Computed values

* LiSc2Ga2 (P4/mbm), (100) surface, 13.7 Å film: rev-vdW-DF2 calculated energy band gap 0.00 eV
* monoclinic ordered Mg0.75Zn0.25Se (Cm, no. 8): DFT-PBE volume per atom 26.1 Å³/atom